First-principles data

Formula  Space group  System  Theory  Remark  Result  measured
rhombohedral Li$_7$TaO$_6$  R3, rhombohedral  +1.5% uniaxial strain along [1-100], other dimensions held  HSE06@PBE  -  calculated minimum direct band gap 6.578 eV  -
hexagonal ordered W$_{0.5}$Mo$_{0.5}$Ru$_3$  P$\bar{6}$m2, hexagonal  -  LDA  -  density of states within about 0.2 eV of the Fermi energy 0.995 states/eV per atom  -
ScSbSTe2  -  sheet  PBEsol  -  avg. NN distance r$_{NN}$ 2.769 Å; z$_{max}$ − z$_{min}$ of the atomic positions 6.769 Å; cell parameter a 3.969 Å; cell length b 7.038 Å; ⟨d$_{NN}$⟩ (Sc site, 6-fold coordination) 2.799 Å  -
hexagonal Ca$_3$Ag$_3$PBi$_2$  P$\bar{6}$, hexagonal  -  PBEsol  without LO-TO splitting  highest phonon wavenumber at q = 0 (without LO–TO splitting) 242 1/cm  -
HfTa2Nb3C6  Cm  +1.5% biaxial strain in the (100) plane  r2SCAN  -  density of states within about 0.4 eV of the Fermi energy 0.306 states/eV per atom  -
orthorhombic Ti$_2$TaWAl$_8$  Imm2, orthorhombic  -  PBEsol  -  V/N 15.4 Å^3/atom  -
orthorhombic TiWCo$_4$  Pmma, orthorhombic  -  PET-OMat-S (machine-learned potential)  -  wavenumber of the lowest-lying optical phonon at the Brillouin zone centre (negative if imaginary) -69.80 1/cm  -
trigonal Fe$_2$NCl  P3m1, trigonal  -  PBE  -  magnetic moment per atom 1.08 μB per atom  -
α-Si3N4  P31c  -0.5% biaxial strain in the (11-20) plane  PBEsol  -  electron effective mass m* 0.68 m₀  Si3N4 (amorphous): electron mass 0.5 m_e (film, approximate value)
cubic SrNaIn$_2$  Fm$\bar{3}$m, cubic  -1.6% uniaxial strain along [110]  PBE  -  density of states within about 0.2 eV of the Fermi energy 0.528 states/eV per atom; mean Fermi speed 7.787 10⁵ m/s; total energy per atom referenced to zero strain 0.458 meV atom⁻¹; tension-positive uniaxial stress -0.340 GPa  -
rhombohedral AlBAs$_2$  R3m, rhombohedral  +2.4% uniaxial strain along [1-100]  PBE  doubtful: the gap is so narrow that the bands may be inverted  reciprocal of the direction-averaged inverse hole effective mass 0.175 m₀  -
PbSiC2  P63mc  -  PET-MAD-S 1.6 (machine-learned potential)  -  VRH shear modulus G 89.29 GPa; aggregate Young's modulus Y (VRH) 219.3 GPa; second-order elastic constant C$_{11}$ 270.4 GPa; second-order elastic constant C$_{12}$ 83.45 GPa; second-order elastic constant C$_{13}$ 55.01 GPa; second-order elastic constant C$_{33}$ 281.3 GPa  -
monoclinic Mn$_2$AlAs  P2$_1$, monoclinic  -  PBEsol  -  calculated VBM–CBM gap 0.00 eV  -
NiMn2S4  Fd-3m  -  PBEsol  -  V/N 14.9 Å^3/atom  -
hexagonal HfMoN$_2$  P$\bar{6}$m2, hexagonal  -  MACE-MPA-0 (machine-learned potential)  -  ΔH$_f$ -0.93 eV per atom  -
tetragonal Y$_2$FeGa$_{10}$  I4/mmm, tetragonal  -  PBE  -  cell parameter a 4.218 Å; c-axis lattice parameter 27.88 Å  -
IrO$_2$  -  atomically thin sheet  optB88-vdW  -  calculated VBM–CBM gap 0.00 eV  -
orthorhombic Cu$_2$In$_3$Sn  Amm2, orthorhombic  -  r2SCAN  -  distance from tin to the furthest atom in its first coordination sphere 3.320 Å  -
tetragonal AgGaSeTe  P4mm, tetragonal  -  PBEsol  -  V/N 21.4 Å^3/atom  -
cubic Mo$_6$PtAl  Pm$\bar{3}$, cubic  +0.75% uniaxial strain along [111]  PBEsol  -  V/N 15.1 Å^3/atom  -
orthorhombic NbMoCSi  Pmm2, orthorhombic  -  PBE  -  V/N 13.8 Å^3/atom  -
HfTi3O8  C2/m  -  GFN1-xTB (tight binding)  -  reciprocal of the direction-averaged inverse hole effective mass 0.796 m₀  -
hexagonal Ti$_4$CdAlC$_2$  P$\bar{6}$m2, hexagonal  -  PBEsol  -  density of states within about 0.2 eV of the Fermi energy 0.537 states/eV per atom  -
rhombohedral SrHfO$_3$  R3m, rhombohedral  -  PBE  without LO-TO splitting  highest phonon wavenumber at q = 0 (without LO–TO splitting) 566 1/cm  -
Pb2Se2VO8Cl  P21  at 2 GPa  LDA  -  electron effective mass m* 2.00 m₀  -
rhombohedral MgSbSe$_3$  R$\bar{3}$, rhombohedral  -  PBE+D3  -  calculated VBM–CBM gap 0.80 eV  -
HfSSe  -  atomically thin sheet, +1.6% uniaxial strain along a shortest lattice vector  HSE06  -  CBM depth below vacuum 4.80 eV  -
tetragonal ordered AlAs$_{0.5}$Sb$_{0.5}$  P$\bar{4}$m2, tetragonal  -  PET-OMat-S (machine-learned potential)  -  V/N 26.8 Å^3/atom  -
Rb2Li2TeSe3  P3m1  at 0.5 GPa  HSE06@PBE  -  calculated VBM–CBM gap 1.42 eV  -
HfZrMo2N4  Pmm2  -  WC  doubtful: it includes the strain energy of another functional's geometry  ΔH$_f$ -1.18 eV per atom  -
tetragonal YSc$_3$In$_3$N$_7$  I4mm, tetragonal  -  PBE  -  wavenumber of the lowest-lying optical phonon at the Brillouin zone centre (negative if imaginary) 73.26 1/cm  -
orthorhombic ZnGa$_4$  Ccce, orthorhombic  -  PBE  -  density of states within about 0.4 eV of the Fermi energy 0.382 states/eV per atom  -